Calculated properties

Crystal & Space group & Case & Method & Remark & Result \\
\hline
Al2SbAs & P-4m2 & interstitial Cl, an ordered alloy & DD-RSH-CAM & a lower state may be missing; spin-orbit coupling matters here, and is left out; this method missed its lab check & transition level (+/-) above Ev 0.57 eV; transition level (+/-) below Ec 0.85 eV \\
one Pb atom on free-standing 1H-MoS2 single layer with one column of S (upper and lower) substituted by O & - & at its final position after adsorption & r2SCAN+rVV10 & - & Bader charge of Pb 0.56 e; Pb magnetic moment (Hirshfeld) 1.10 μB; total magnetic moment 2 μB; shortest Pb–O interatomic distance 2.31 Å \\
surface-fluorinated bixbyite Y2O3(111) (3.1 F_br/nm²) & - & C atom (in C5HF6O2; bonded to 3 F and C; C-F 1.33 to 1.38 Å, C-C 1.53 Å) of reacted hexafluoroacetylacetone (enol) (split into C5HF6O2 (on Y) and H (on O)), coverage 0.52 × 10¹⁴ cm⁻² & r2SCAN+rVV10 & other products may be lower & height z (z = 0 at the top heavy atom of the adsorbate-free surface) 1.9 Å \\
free-standing brookite TiO2 nanosheet with (111) faces and 4 cation layers & - & indexed with a = 9.2 Å, b = 5.4 Å, c = 5.1 Å, coverage of 7 H2O per 74 Å² on each surface & one-shot HSE06 on r2SCAN+rVV10 orbitals and geometries & not checked against measurements; some molecules are loosely bound and turn easily; sensitive to the arrangement of H; the k-mesh can miss a band edge & average ionization potential of the two surfaces 7.71 eV \\
amorphous In-Ga oxide (In:Ga = 1:1) & - & metal with a share of the trapped electrons at an O vacancy (charge 0) & HSE06 on r2SCAN geometries & such values missed their lab check, which had only other elements; a learned potential made the glass; some sites may ionize in a larger cell; some sites aren't minima in HSE06; some sites include a lasting rearrangement of the glass & 7-site mean of the magnitude of C_Q = eQV_zz/h for In-115 bound to 5 O 215 MHz \\
Al3Sc & Pm-3m & L12 structure, in tension along [211], other stresses relaxed & r2SCAN & - & [01-1] lateral strain at a longitudinal tensile strain of 15% -1.6 % \\
amorphous In-Ga oxide (In:Ga = 3:1) & - & Ga atom (bonded to 4 O; 2.45 Å from the defect) at interstitial H (charge +1; as a hydroxyl; nearest metals Ga at 2.5 Å, In at 2.5 Å, In at 2.6 Å, In at 2.6 Å and In at 3.1 Å) & r2SCAN & such values missed their lab check; a learned potential made the glass & gallium-71 quadrupolar coupling C_Q 22.3 MHz; ηQ 0.55 \\
free-standing 6-cation-layer film of BCT-AlN (P42/mnm) with (100) faces & - & hkl for a 5.3 × 5.3 × 3.1 Å cell, 2×1 in-plane cell, +3 H2O per face per 33 Å² & one-shot HSE06 on r2SCAN+rVV10 orbitals and geometries & this method missed its lab check; sensitive to the arrangement of H; the k-mesh can miss a band edge & ionisation energy I from bulk Ev (mean of top and bottom faces) 6.05 eV \\
zircon-type HfSiO4 & - & P incorporated on the Si sublattice paired with a Si antisite on the Hf site (P_Si–Si_Hf), charge state -1, C1 symmetry & PBEsol at r2SCAN's lattice & - & average P–O bond length over 4 bonds to the defect P 1.549 Å \\
the product complex of the gas-phase ligand exchange Rh(C2H4)2(acac) + Si2H6 → RhH(C2H4)2 + CH3C(O)CHC(CH3)OSiH2SiH3 & - & singlet; acac: acetylacetonate & ωB97X-D3(BJ) & - & Rh-H Mayer bond order (extra bond between the reactants) 0.50; C–Si distance for the extra bond between the two reactants 2.81 Å; C-Si Mayer bond order (extra bond between the reactants) 0.16; net Hirshfeld charge on the first reactant moiety 0.29 e \\
the product complex of the gas-phase protolysis Ta((CH3)3CN)(N(CH3)2)3 + HI → Ta((CH3)3CN)(N(CH3)2)2I + HN(CH3)2 & - & singlet & ωB97M-V//ωB97X-D3(BJ) & not checked against measurements & 298 K enthalpy referenced to the isolated reactants -149.3 kJ mol⁻¹ \\
a-In–Ga–Zn–O with cation ratio In:Ga:Zn = 1:4:1 & - & Zn atom (bonded to 5 O; to 4 O without the defect; 2.73 Å from the defect) at interstitial H (charge -1; as a hydroxyl; nearest metals Ga at 2.5 Å, Zn at 2.5 Å, Ga at 2.5 Å, Ga at 2.5 Å and Ga at 2.7 Å) & LAK on r2SCAN geometries & such values missed their lab check; a learned potential made the glass; metals trap two of the electrons, and in HSE06 such forms are almost never as stable as charge +1; includes a lasting rearrangement of the glass; the sign means little, as η is near 1 & ⁶⁷Zn NQCC (C_Q) 25.6 MHz \\
a-In-Zn-O (cation ratio In:Zn = 2:1) & - & H atom (neighbours In at 1.82 Å (which has 4 O), In at 2.27 Å (5 O); nearest O at 2.81 and 2.89 Å) at an O vacancy holding one H (charge +1; as H on metal; the missing O was bonded to 4 In; nearest metals In at 1.9 Å, In at 2.4 Å, In at 2.4 Å, In at 2.8 Å and Zn at 3.5 Å) & r2SCAN & such values missed their lab check, which had only other elements; a learned potential made the glass & ²H NMR quadrupolar coupling parameter C_Q 0.057 MHz; ηQ 0.07 \\
O vacancy in the interfacial region between HfO2 and the In-terminated InP(001) substrate & - & 2.1 Å into the amorphous HfO2 from interface 1, the upper cation-terminated (001) face of InP against HfO2, at a site bonded to 3 Hf, Fermi level at the VBM of InP, against O2 molecules & HISS & one site in one model; includes a wider rearrangement of the stack; the carrier is trapped on other atoms nearby; not converged with the cell's size; not checked against measurements & E_f (q = 0) 4.23 eV \\
CoSi2 & Fm-3m, No. 225 & O at a vacancy trap on the Co sublattice, nearest neighbors of O: 2 Si & r2SCAN & - & d_min(O-Si) 1.72 Å; d(O–V_Co) with the vacancy at the nearest ideal Co site 1.00 Å \\
VSi2 & P6222, No. 180 & diffusion of interstitial O, in the (001) plane, along the fastest axis & r2SCAN + harmonic transition-state theory & not checked against measurements; a lower path may have been missed & log10 of the diffusion coefficient in m²/s at 100 °C -12.7; log10 of the diffusion coefficient in m²/s at 400 °C -10.3; log10 of the diffusion coefficient in m²/s at 800 °C -9.1; activation energy for diffusion from the Arrhenius slope at 400 °C 0.42 eV; log₁₀ of the diffusivity prefactor in m²/s at 400 °C -7.2 \\
Mo(PhEt)2 adsorbed on Mo(321) precovered with 9.0 NH per nm² & - & 1.67 nm² cell, PhEt: ethylbenzene & r2SCAN+rVV10//rev-vdW-DF2 & the same calculation in rev-vdW-DF2 missed its lab check on clean surfaces; an adsorbate's ring lies on the surface, and has nearly left its metal; the search may have missed a lower arrangement of the layer; it binds differently on the clean surface & adsorption energy relative to that on the clean surface (positive = destabilized) 5.52 eV \\
gaseous CrO2(OH)(OtBu) & - & name: (tert-butoxo)(hydroxo)dioxochromium & binary-encounter-Bethe (BEB) theory on G0W0 levels//ωB97X-D3(BJ) & not checked against measurements & total EI cross section (12 eV) 0.163 Å²; total EI cross section (15 eV) 1.67 Å²; total EI cross section (20 eV) 6.01 Å²; total EI cross section (30 eV) 12.6 Å²; total EI cross section (50 eV) 18.9 Å²; total EI cross section (70 eV) 20.7 Å² \\
amorphous CaMgSi2O6 & - & reaction Ca-O + HF → Ca-F + H-O of one molecule with one Ca-O bond, at one 2.45 Å bond picked for a low product, with the attacked Ca bonded to 5 O, and the leaving O to 1 Si, 1 Mg and 1 Ca at angles of 98° and 137° to the bond & r2SCAN on r2SCAN+rVV10 geometries & the same calculation in r2SCAN+rVV10 missed its lab check on reaction energies; a learned potential made the glass; other bonds change too; the search is unsure in glasses with a metal; the molecule falls apart with no barrier & net reaction energy E_rxn (reference: molecule in vacuum and empty glass matrix, negative values favorable) -1.71 eV \\
[Hf(C6H5O)(OH)5]²⁻ anion in water & - & octahedral, singlet, ligand bound by 1 phenolic O; ligand, in any protonation state: phenolate & B3LYP-D4/C-PCM with no outer waters & - & maximum harmonic frequency ω_max 3838 cm^-1 \\
(2×1)-reconstructed Si(100) surface with each dimer atom capped by a single F & - & etch step F2(g) → 2 F (together on the site's own Sn), with the surface's Si-Sn parted, and Si-F formed, and Sn-F parted (the first reaction of F2 near the Sn-Si dimer bond of (*Si)2(*SiF)SnF; Sn in place of the reacting Si atom), periodic slab with a lateral area of 1.18 nm² & r2SCAN+rVV10 & not checked against measurements & energy of adsorption before reaction (negative = favourable) -0.21 eV; energy change on forming the product from the separated reactants -6.51 eV \\
RuTi & Pm-3m, No. 221 & Ag incorporated on the Ru sublattice (Ag_Ru), chemical-potential range limited by precipitation of the pure elements or by vacancies forming spontaneously, without other compounds as competing phases & optB86b-vdW on r2SCAN geometries & not checked against measurements & heat of solution of bulk silver at the Ru-rich limit 2.38 eV; heat of solution of bulk silver at the Ti-rich limit 0.85 eV \\
gaseous V(NMe2)2 & - & name: bis(dimethylamido)vanadium & G0W0@ωB97X-D3(BJ)//ωB97X-D3(BJ) & not checked against measurements & ionization energy of occupied level 13, counted from the highest, degenerate levels grouped 14.8 eV; ionization energy of occupied level 14, counted from the highest, degenerate levels grouped 15.2 eV; ionization energy of occupied level 15, counted from the highest, degenerate levels grouped 15.4 eV; ionization energy of occupied level 16, counted from the highest, degenerate levels grouped 15.7 eV; ionization energy of occupied level 17, counted from the highest, degenerate levels grouped 19.6 eV; ionization energy of occupied level 18, counted from the highest, degenerate levels grouped 22.7 eV \\
ordered Sc0.125Al0.875N & Cm, No. 8 & Bi incorporated on the Sc sublattice (Bi_Sc), ordered alloy & HSE06 & - & d_min(Bi–N), q = -1 2.20 Å; displacement of Bi from the lattice site in charge state -1 0.32 Å; d_min(Bi–N), q = -2 2.23 Å; displacement of Bi from the lattice site in charge state -2 0.44 Å \\
Ga dangling bond (backed by two As and one O) with added O near the interface of Al2O3 on cation-terminated In0.5Ga0.5As(001) & - & 0.4 Å beneath interface 1 in In0.5Ga0.5As, upper cation-terminated (001) In0.5Ga0.5As–Al2O3 interface & HSE06 & one site in one model; the site was built around H, so may be tight; a lower structure may be missing; the passivant also bonds to other atoms; includes a wider rearrangement of the stack; not checked against measurements & O binding energy at fixed charge state q = -1 (free-atom reference, positive = bound) 5.49 eV; O binding energy relative to the gas-phase atom (positive when bound, electron chemical potential at the In0.5Ga0.5As CBM) 4.74 eV \\
F-terminated amorphous HfO2 (6.7 F nm⁻²) & - & Cl atom (bonded to Hf; one of 3 alike) of intact adsorbed HfCl4, coverage 0.84 × 10¹⁴ cm⁻² & r2SCAN ΔSCF on r2SCAN+rVV10 geometries & not checked against measurements; one small patch, and a learned potential made the glass; the surface is metastable, as it has a lower form; a bond of the surface opens & chemical shift ΔEb of the chlorine 2p3/2 binding energy relative to chlorine bonded to hafnium in HfCl4 vapour -2.05 eV; ΔBE_initial(Cl 2p3/2) vs. Cl bonded to Hf in HfCl4(g) -1.14 eV; Cl 2p3/2 BE shift due to final-state effects, referenced to Cl bound to Hf in HfCl4 vapor -0.91 eV \\
ZnTe (F-43m) with Br on 6.25% of the Te sites (1.1×10²¹ cm⁻³) & - & periodic array of neutral dopants, at the undoped r2SCAN+rVV10 lattice, no spin-orbit coupling & TASK on r2SCAN geometries & not checked against measurements & electron–dopant scattering potential (rms matrix element × cell volume) for states 1.03 Å⁻¹ apart and 0.39 eV from the band edge 84 eV Å³ \\
gaseous ReF2 & - & name: rhenium difluoride & binary-encounter-Bethe (BEB) theory on G0W0 levels//ωB97X-D3(BJ) & not checked against measurements & total EI cross section (10 eV) 0.0184 Å²; total EI cross section (12 eV) 0.256 Å²; total EI cross section (15 eV) 0.973 Å²; total EI cross section (20 eV) 2.67 Å²; total EI cross section (30 eV) 5.02 Å²; total EI cross section (50 eV) 7.08 Å² \\
isolated system of one neutral lutetium atom and one neutral lead atom & - & collision: head-on, energy: CM frame, electronic state: lowest found & scalar-relativistic ωB97M-V & not checked against measurements & apsis of the collision at 300 eV 1.022 Å; apsis of the collision at 1000 eV 0.777 Å; apsis of the collision at 3000 eV 0.587 Å \\
third transition state in the aqueous cleavage of the Si-Si bond of Si(SiH3)(OH)2-SiH3 (a cluster model of silicon) by F⁻ & - & 1 further explicit water, etchant at 1 mol/L, associative path; at this point: H transfer & ωB97M-V/SMD//B3LYP-D4 & - & q_IAO(central Si) 1.55 e; IAO atomic charge on the departing Si atom -0.01 e \\
reaction Cr(CO)4(NH3)(g) + e⁻ → Cr(CO)3(NH3)(g) + CO⁺(g) + 2e⁻ & - & - & ωB97M-V//ωB97X-D3(BJ) & not checked against measurements & thermochemical onset at 0 K 15.58 eV \\
the reaction CH3CH2I* → C2H5* + I* on Rh(111) precovered with 2.5 Me-amd per nm² & - & 1.57 nm² cell, Me-amd: N,N'-dimethylacetamidinate & r2SCAN+rVV10//rev-vdW-DF2 & not checked against measurements; the slab's lower magnetic state isn't used & ΔEr (each adsorbed species calculated separately) -1.73 eV \\